Computed values

Formula & Case & Functional & Remark & Oxygen 1s core-level binding energy minus its mean value in the film without defects [eV] \\
\hline
a-In–Ga–Zn–O with cation ratio In:Ga:Zn = 2:1:3 & O atom (of a hydroxyl; neighbours Zn at 2.01 Å (which has 4 O), In at 2.24 Å (4 O); H at 0.977 Å; 0.98 Å from the defect) at interstitial H (charge -1; as a hydroxyl; nearest metals Zn at 2.5 Å, In at 2.7 Å, Zn at 2.7 Å, Zn at 2.8 Å and In at 3.1 Å) & LAK ΔSCF on r2SCAN geometries & a learned potential made the glass; metals trap two of the electrons, and in HSE06 such forms are almost never as stable as charge +1; includes a lasting rearrangement of the glass; without the cell's charged background, about 0.2 eV higher per unit of positive charge & 0.80 \\